Calculated properties

[hybrid DFT (HSE06)] RbAuO2 (Cmcm): E_f = -0.73 eV per atom
[hybrid DFT (HSE06)] InAl4Sb4As (R3m): E_f = -0.30 eV per atom
[vdW-DF] SbInSe3 (R3c): E_f = -0.36 eV per atom
[vdW-DF2] SrMgO2 (R-3m): E_f = -2.94 eV per atom
[hybrid DFT (HSE06)] V2Zn2C (R-3m): E_f = -0.33 eV per atom
[SevenNet-0 (machine-learned potential)] La2Pt2Mg (Immm) (remark: doubtful: it relaxed to a cell whose proportions differ from the given one's by over 8%): E_f = -1.00 eV per atom
[MACE-MPA-0 (machine-learned potential)] Nb4B2SnTe (P-6m2): E_f = -0.47 eV per atom
[DFT (r2SCAN)] TaPt (P4/mmm): E_f = -0.69 eV per atom
[DFT (r2SCAN)] Y6Ge3Se2S (C2/m): E_f = -1.67 eV per atom
[DFT (LDA)] HfAsP (P4/nmm): E_f = -0.95 eV per atom
[SOGGA] PbRe2O6 (P-31m) (remark: doubtful): E_f = -1.30 eV per atom
[MACE-MPA-0 (machine-learned potential)] SnZrSiGeO7 (P1): E_f = -2.49 eV per atom
[DFT (r2SCAN)] Ti3VCN (Imm2): E_f = -1.03 eV per atom
[MACE-MPA-0 (machine-learned potential)] Ga4SiGe3O14 (R-3m): E_f = -1.84 eV per atom
[PBEsol+D3(BJ)] Cd5SSe4 (I-4) (remark: doubtful: it includes the strain energy of another functional's geometry): E_f = -0.50 eV per atom
[DFT (LDA)] NiAs-type SnCu: E_f = -0.01 eV per atom